| Formula | Symmetry | System | Method | Remark | Result |
|---|---|---|---|---|---|
| clean (110) surface of molybdenum | - | band of the bend of CH bonded to two C and three Mo (mixed with the bend of CH bonded to two C, Mo and Pt; the 3rd highest in wavenumber of 4 such; 2 modes per cell) at the reacting site after the step Pt(MeCp)Me3 → Pt(MeCp)Me2* + Me*, A$_{cell}$ = 1.1 nm² | r²SCAN+rVV10 | other bonds also changed, which the equation doesn't show; the product may have lower forms | share of the named motion in the band 36 % |
| Ru$_{2}$Al$_{3}$ | I4/mmm | Co diffusion by exchange with a vacancy, substitutional on the Al site, paired with V_Al | r2SCAN meta-GGA | - | Bader charge of Co (in the lowest state) -0.42 e; magnetic moment of Co (in the lowest state) 1.93 μB; relaxation volume (in the lowest state) -8.8 Å³; shortest Co-Ru distance (in the lowest state) 2.49 Å; shortest Co-Al distance (in the lowest state) 2.57 Å |
| molybdenum disulfide | - | S recoil, 2H, bonded to 3 Mo, 150-atom periodic cell, 0 K, lattice optimised with r2SCAN+rVV10, four-index PKA direction [-0.18 -0.82 1 0.12], 50° from the closest bond, path 0.8 Å from the Mo atom lying 3.9 Å ahead, E$_{R}$ = 24.8 eV (single run) | r²SCAN molecular dynamics | - | kinetic energy of the struck atom (at 441.32 fs) 0.15 eV; kinetic energy of the struck atom (at 662.51 fs) 0.00 eV |
| gas-phase protolysis Mo((CH3)3CN)2Cl2 + HI → Mo((CH3)3CN)2ClI + HCl | - | - | r²SCAN-D4//ωB97X-D3(BJ) | the same calculation in ωB97M-V missed its lab check on transition metals' reaction enthalpies | reaction enthalpy at 298 K -3.8 kJ/mol |
| Al(CH$_{3}$)$_{2}$Br on Al-terminated D0₂₃-ZrAl$_{3}$(110) | - | - | RPBE//rev-vdW-DF2 | the same calculation in rev-vdW-DF2 missed its lab check; some starts fell apart, so it may be short-lived | adsorption energy (negative if bound) -0.64 eV; formation energy (against Al(s), HBr(g), CH4(g) and H2(g)) -0.39 eV |
| strontium fluoride | Fm$\bar{3}$m | C1 fluorite lattice, fully relaxed shear along [100] on the (001) plane | HSE06 on r²SCAN geometries | the same calculation in r2SCAN missed its lab check; in r2SCAN an instability sets in before the peak | ideal shear strength (estimated at r2SCAN's peak strain) 9.84 GPa |
| amorphous InGaO_x (In/Ga = 1/5) | - | O atom (bonded to 2 In and 2 Ga; 3.20 Å from the defect) at interstitial H (charge +1; as a hydroxyl; nearest metals Ga at 2.5 Å, Ga at 2.6 Å, In at 2.8 Å, Ga at 2.8 Å and Ga at 2.8 Å) | r2SCAN meta-GGA | not checked against measurements; a learned potential made the glass; includes a lasting rearrangement of the glass; without the cell's charged background, about 0.2 eV higher per unit of positive charge; with the core hole its sign may differ | initial-state O 1s binding-energy shift (relative to its element's mean in the defect-free film) 0.25 eV; initial-state O 1s binding-energy shift (relative to the same atom without the defect) -0.39 eV |
| wurtzite aluminum nitride | - | S-on-N substitution, charge 0, spin 1/2, about Cs symmetry, nucleus: N with 4 Al at 1.88 to 1.89 Å, 1.89 Å from the atom with the most spin | PBEsol on HSE06 geometries | - | isotropic ¹⁴N hyperfine coupling a 27.0 MHz; axial ¹⁴N hyperfine coupling b (A∥ = a + 2b) 0.92 MHz; quadrupole coupling eQVzz/h of ¹⁴N -0.39 MHz; net spin on the atom (in its Voronoi cell) 0.032 electrons |